Simulation summary

At the r²SCAN ΔSCF on HSE06 geometries level, an N atom (bonded to 1 H at 1.01 Å and 3 Ga at 1.95 to 1.96 Å; bonded to the added H; 6.2 Å into the GaN from the interface at the N face (000-1) of GaN) at interstitial H (charge +1; 5.2 Å into the GaN from the interface at the N face (000-1) of GaN) in a stack of slab of GaN with Si3N4-covered polar faces (remark: atoms' shifts narrowly missed their lab check; one small model of the interface) shows a N 1s core-level shift (CLS) from the mean binding energy inside the GaN in the absence of the defect of 1.30 eV.
According to PBEsol ΔSCF on r²SCAN geometries, Sc at the Al position paired with Sc at the Al position in AlN (charge 0, atom: N with 2 Al at 1.85 to 1.86 Å and 2 Sc at 2.03 to 2.06 Å, 2.0 Å from the defect) (remark: such values missed their lab check) has a N 1s core-level binding energy shift from the defect-free crystal of -0.50 eV.
At the HSE06 ΔSCF on r²SCAN+rVV10 geometries level, an N atom (in C6H18N3Ti; bonded to 2 C and Ti, and to In of the surface) of the adsorbed product of the step Ti(NMe2)4 → Ti(NMe2)3* + NMe2* on clean (110)-oriented InP surface (at a coverage of 0.68/nm²) (remark: not checked against measurements; the product may have lower forms) shows a N 1s XPS chemical shift vs. N bonded to 2 C and Ti in gas-phase Ti[N(CH3)2]4 of 0.62 eV.
According to r²SCAN ΔSCF, Ti on Hf's site next to interstitial N in monoclinic HfO2 (P21/c) (charge +1, atom: N with 2 O at 1.44 to 1.48 Å, 1 Ti at 2.01 Å and 2 Hf at 2.64 to 2.94 Å, part of the defect) (remark: such values missed their lab check) has a N 1s core-level shift with respect to N_O in the -1 charge state of 5.68 eV, an initial-state component of the N 1s XPS chemical shift, referenced to nitrogen substituting for oxygen in the -1 charge state of 5.33 eV and a final-state screening term in ΔE_B(N 1s) relative to N_O(q = -1) of 0.35 eV.
According to HSE06 ΔSCF on r²SCAN+rVV10 geometries, an N atom (in a molecule with no bond to the surface; bonded to 2 C and Si; accepting an H bond from O) of intact adsorbed SiMe3(NEt2) on amorphous Al2O3 with a surface OH density of 7.2 nm⁻² (at a coverage of 0.90/nm²) (remark: not checked against measurements; one small patch, and a learned potential made the glass; the surface is metastable, as it has a lower form) has a core-level N 1s binding-energy shift (relative to N bonded to 2 C and Si in gaseous SiMe3(NEt2)) of 0.21 eV.
At the PBEsol ΔSCF on HSE06 geometries level, an N atom (bonded to 4 Ga at 1.89 to 2.01 Å; 2.8 Å from the defect's centre; 1.4 Å into the GaN from the interface at the Ga face (0001) of GaN) at an O vacancy with added F (charge 0; spin moment 1 μB; 1.0 Å into the amorphous SiO2 from the interface at the Ga face (0001) of GaN) in a stack of slab of GaN with SiO2-covered polar faces (remark: atoms' shifts narrowly missed their lab check; one small model of the interface; the mean of any spin-split line) shows a N 1s BE shift vs. the same atom without the defect of 0.19 eV.
According to PBEsol ΔSCF on r²SCAN+rVV10 geometries, an N atom (bonded to H and 2 C; donating an H bond to O) of intact adsorbed pyrrole on bare (101) surface of anatase TiO2 (at a coverage of 0.86/nm²) (remark: not checked against measurements) has a core-level N 1s binding-energy shift (relative to N bonded to H and 2 C in gaseous pyrrole) of -0.82 eV.
At the PBEsol ΔSCF on r²SCAN+rVV10 geometries level, an N atom (bonded to 3 F, and to Zr of the surface) of intact adsorbed NF3 on hydroxylated monoclinic ZrO2 (-111) facet with 4.5 μ-OH groups per nm² (at a coverage of 0.75/nm²) (remark: not checked against measurements; at best metastable, as a reacted form is lower; less sure, as electrons probably drifted into a level that the hole pulls down; functionals disagree widely) shows a N 1s binding energy shift relative to N bonded to 3 F in gas-phase NF3 of -2.24 eV.
According to r²SCAN ΔSCF, Au on Si's site in β-Si3N4 (P63/m) (charge -3, atom: N with 2 Si at 1.67 to 1.71 Å and 1 Au at 2.05 Å, 2.1 Å from the defect) (remark: such values missed their lab check) has a nitrogen 1s core-electron binding energy minus its value at the same site in the defect-free lattice of -2.77 eV, a N 1s BE shift referenced to the mean over N sites in the pristine host of -2.67 eV, an initial-state contribution to the N 1s core-level shift relative to the same site in the perfect crystal of -2.32 eV and a screening contribution to the N 1s binding-energy shift with respect to the corresponding site in the pristine crystal of -0.45 eV.
At the HSE06 ΔSCF level, an N atom (bonded to 1 H at 1.01 Å and 2 Si at 1.71 to 1.75 Å; 5.1 Å from the defect's centre; 2.9 Å into the amorphous Si3N4 from the other interface) at an N vacancy (charge 0; spin moment 1 μB; 5.8 Å into the amorphous Si3N4 from the interface) in a stack of SiO2 over Si3N4 (remark: atoms' shifts narrowly missed their lab check; one small model of the interface; the mean of any spin-split line; atoms move off their sites; a lower structure may be missing) shows a N 1s BE shift vs. the same atom without the defect of 0.12 eV.
At the HSE06 ΔSCF level, an N atom (bonded to 4 Ga at 1.89 to 2.04 Å; 1.9 Å from the defect's centre; 1.5 Å into the GaN from the interface at the Ga face (0001) of GaN) at a Ga dangling bond (backed by three N) (charge +1; 1.2 Å into the GaN from the interface at the Ga face (0001) of GaN) in a stack of Al2SiO5/GaN(0001) (remark: atoms' shifts narrowly missed their lab check; one small model of the interface) shows a N 1s BE shift vs. the same atom without the defect of 1.05 eV.
According to PBEsol ΔSCF on r²SCAN+rVV10 geometries, an N atom (bonded to 2 H and N, and to Cu of the surface) of intact adsorbed tBuNHNH2 on adsorbate-free Cu(111) (at a coverage of 1.14/nm²) (remark: not checked against measurements) has a core-level N 1s binding-energy shift (relative to N bonded to 2 H and N in gaseous tBuNHNH2, after adding the adsorbate-free surface's work function) of 0.23 eV.
At the r²SCAN ΔSCF on r²SCAN+rVV10 geometries level, an N atom (in C2H7GaNO; bonded to 2 C and Ga, and to Zn of the surface) of the adsorbed product of the step O-Ga(NMe2)2* + H2O → O-Ga(NMe2)(OH)* + HNMe2 (earlier: Ga(NMe2)3 monomer binds at O-H and loses NMe2 as HNMe2) on hydroxylated wurtzite ZnO(0001) surface with 5.6 OH per nm² in bridge sites (at a coverage of 0.92/nm²) (remark: not checked against measurements; the slab has an unscreened polarization field; the product may have lower forms) shows a core-level N 1s binding-energy shift (relative to N bonded to 2 C and Ga in gaseous Ga(NMe2)3) of -1.80 eV, an initial-state part of the N 1s shift (relative to N bonded to 2 C and Ga in gaseous Ga(NMe2)3) of -0.61 eV and a final-state (screening) part of the N 1s shift (relative to N bonded to 2 C and Ga in gaseous Ga(NMe2)3) of -1.19 eV.
According to r²SCAN ΔSCF on HSE06 geometries, an N atom (bonded to 3 Si at 1.70 to 1.86 Å; 1.9 Å from the defect's centre; 3.6 Å into the amorphous Si3N4 from the interface at the N face (000-1) of Al0.25Ga0.75N) at a Si dangling bond (backed by three N) (charge -1; 5.2 Å into the amorphous Si3N4 from the interface at the N face (000-1) of Al0.25Ga0.75N) in a stack of slab of Al0.25Ga0.75N with Si3N4-covered polar faces (remark: atoms' shifts narrowly missed their lab check; one small model of the interface; includes this model's interface dipole) has a N 1s core-level shift (CLS) from the mean binding energy inside the Al0.25Ga0.75N in the absence of the defect of -1.27 eV.
According to PBEsol ΔSCF on r²SCAN+rVV10 geometries, an N atom (in C6H16HfN2O; bonded to 2 C and Hf; N-C 1.44 to 1.45 Å, N-Hf 2.16 Å) of the adsorbed product of the step O-Hf(NEtMe)3* + O → O-HfO(NEtMe)2* + NEtMe (earlier: Hf(NEtMe)4 binds at O-H and loses NEtMe as HNEtMe) on OH-terminated α-cristobalite SiO2(101) bearing 4.9 single Si–OH groups per square nanometer (at a coverage of 0.61/nm²) (remark: not checked against measurements; the product may have lower forms; less sure, as electrons probably drifted into a level that the hole pulls down; about the mean of a spin-split line) has a ΔBE(N 1s) relative to N bonded to 2 C and 1 Hf in Hf(NEtMe)4(g) of 1.00 eV.
At the r²SCAN ΔSCF on r²SCAN+rVV10 geometries level, an N atom (in C8H25HfN4; bonded to 2 C and Hf, and to In of the surface) of reacted Hf(NMe2)4 (turned into C8H25HfN4 (with H from the slab, on In and O)) on hydroxyl-terminated bixbyite In2O3(111) with 3.4 bridging OH groups per square nanometer (at a coverage of 0.56/nm²) (remark: not checked against measurements; other products may be lower) shows a core-level shift (CLS) of N 1s referenced to the N atom with 2 C and one Hf as nearest neighbors in an isolated Hf(NMe2)4 molecule of -0.87 eV, an initial-state contribution to the N 1s core-level shift relative to N bonded to 2 C and Hf in gas-phase Hf(NMe2)4 of 0.36 eV and a final-state relaxation part of the N 1s chemical shift relative to N bonded to 2 C and one Hf in an isolated Hf(NMe2)4 molecule of -1.23 eV.
According to PBEsol ΔSCF on r²SCAN geometries, Ca on Ga's site next to Ge on Ga's site in wurtzite GaN (P63mc) (charge 0, atom: N with 1 Ge at 1.83 Å, 2 Ga at 1.93 Å and 1 Ca at 2.25 Å, 1.8 Å from the defect) (remark: such values missed their lab check) has a N 1s core-level binding energy shift from the defect-free crystal of -0.25 eV.
According to PBEsol ΔSCF on HSE06 geometries, an N atom (bonded to 3 Ga at 1.83 to 1.85 Å; 2.2 Å from the defect's centre; 1.3 Å into the GaN from the interface at the Ga face (0001) of GaN) at a Ga vacancy (charge -3; 3.4 Å into the GaN from the interface at the Ga face (0001) of GaN) in a stack of Al2O3/GaN(0001) (remark: atoms' shifts narrowly missed their lab check; one small model of the interface; the glass has partly ordered; includes a wider rearrangement of the stack) has a N 1s BE shift vs. the same atom without the defect of -2.14 eV, a N 1s ΔBE, initial-state part (with defect minus without, same atom) of -2.26 eV and a N 1s ΔBE, final-state part (with defect minus without, same atom) of 0.12 eV.
At the HSE06 ΔSCF on r²SCAN+rVV10 geometries level, an N atom (in C6H18HfN3; bonded to 2 C and Hf; one of 3 alike) of the adsorbed product of the step S-H* + Hf(NMe2)4 → S-Hf(NMe2)3* + HNMe2 on Ge(100)-(2×1), with one SH and one H on each dimer, and every SH on the same side of the row (coverage 0.78 per nm²) (remark: not checked against measurements; the product may have lower forms) shows a core-level shift (CLS) of N 1s referenced to the N atom with 2 C and one Hf as nearest neighbors in an isolated Hf(NMe2)4 molecule of -0.08 eV.
At the HSE06 ΔSCF on r²SCAN+rVV10 geometries level, an N atom (in a molecule with no bond to the surface; bonded to 3 H; accepting an H bond from O, donating an H bond to O) of intact adsorbed NH3 on Si(100)-(2×1), with one OH and one H on each dimer, and every OH on the same side of the row (coverage 0.85 per nm²) (remark: not checked against measurements; the surface is metastable, as it has a lower form) shows a N 1s binding energy shift relative to N bonded to 3 H in gas-phase NH3 of -1.32 eV.
According to PBEsol ΔSCF on r²SCAN+rVV10 geometries, an N atom (bonded to 2 C and Hf, and to Si of the surface) of intact adsorbed HfCp(NMe2)3 on bare Si0.5Ge0.5(100), with buckled dimers (p(2×2)) (coverage 0.82 per nm²) (remark: not checked against measurements; one random arrangement of the alloy; partly dissociated, with a bond stretched by over 18%; at best metastable, as a reacted form is lower) has a N 1s core-level shift (CLS) vs. N bonded to 2 C and Hf in gas-phase CpHf(NMe2)3, averaged over 3 such atoms of 1.03 eV.
At the HSE06 ΔSCF level, an N atom (bonded to 1 H at 1.02 Å and 2 Si at 1.77 to 1.79 Å; bonded to the added H; 0.4 Å into the Si from the interface) at interstitial H (charge +1; 0.4 Å into the amorphous Si3N4 from the interface) in a stack of Si3N4/Si(001) (remark: atoms' shifts narrowly missed their lab check; one small model of the interface; a bond of the stack has broken) shows a N 1s BE shift vs. the same atom without the defect of 0.70 eV.
At the RPBE ΔSCF on r²SCAN+rVV10 geometries level, an N atom (in NH2; bonded to 2 H, and to 2 Al of the surface; one of 2 alike) of the adsorbed product of the step N2H4 → NH2* + NH2* (N2H4 dissociates at its N-N bond) on adsorbate-free Al(111) (at a coverage of 0.91/nm²) (remark: not checked against measurements; the product may have lower forms) shows a work-function-corrected N 1s BE shift (adsorbate-free surface Φ added) relative to N bonded to 2 H and N in gas-phase N2H4 of -3.16 eV.
At the PBEsol ΔSCF on r²SCAN+rVV10 geometries level, an N atom (bonded to 2 Si and 2 Ti of the surface) of reacted Co(CO)3(NO) (split into C3CoO3 (on Si and Ti), N (on Si and Ti) and O (on Si and Ti)) on bare, unpassivated (001) surface of the C54 polymorph of TiSi2 (at a coverage of 0.64/nm²) (remark: not checked against measurements; the thin slab distorts; the surface is metastable, as it has a lower form; other products may be lower) shows a N 1s BE shift (adsorbate-free surface WF added, ref. N bound to O and Co in Co(CO)3(NO) gas) of -7.68 eV.
At the RPBE ΔSCF on r²SCAN+rVV10 geometries level, an N atom (bonded to 2 N, and to Ta of the surface) of intact adsorbed benzotriazole on bare cubic TaN(100), distorted (coverage 0.65 per nm²) (remark: not checked against measurements; the thin slab distorts; the surface is metastable, as it has a lower form; the slab is probably too thin, so it may be 0.4 eV off) shows a core-level N 1s binding-energy shift (relative to N bonded to 2 N in gaseous benzotriazole, after adding the adsorbate-free surface's work function) of -3.66 eV.
At the r²SCAN ΔSCF on r²SCAN+rVV10 geometries level, an N atom (bonded to 2 C and Si, and to W of the surface; one of 3 alike) of intact adsorbed SiH(NMe2)3 on adsorbate-free W(110) (at a coverage of 0.88/nm²) (remark: not checked against measurements; at best metastable, as a reacted form is lower) shows a ΔBE(N 1s) vs. N bonded to 2 C and Si in SiH(NMe2)3(g) (adsorbate-free surface work function added) of 0.44 eV, an initial-state part of the N 1s shift (relative to N bonded to 2 C and Si in gaseous SiH(NMe2)3, after adding the adsorbate-free surface's work function) of 3.04 eV and a final-state (screening) part of the N 1s shift (relative to N bonded to 2 C and Si in gaseous SiH(NMe2)3, after adding the adsorbate-free surface's work function) of -2.60 eV.
According to HSE06 ΔSCF, an N atom (bonded to 4 Ga at 1.93 to 1.97 Å; 3.2 Å from the defect's centre; 4.2 Å into the GaN from the interface at the Ga face (0001) of GaN) at an N vacancy (charge +1; 4.2 Å into the GaN from the interface at the Ga face (0001) of GaN) in a stack of pseudomorphic Al0.25Ga0.75N/GaN(0001) (remark: atoms' shifts narrowly missed their lab check; one small model of the interface; the alloy is an ordered stand-in) has a N 1s core-level shift (CLS) from the mean binding energy inside the GaN in the absence of the defect of 0.42 eV.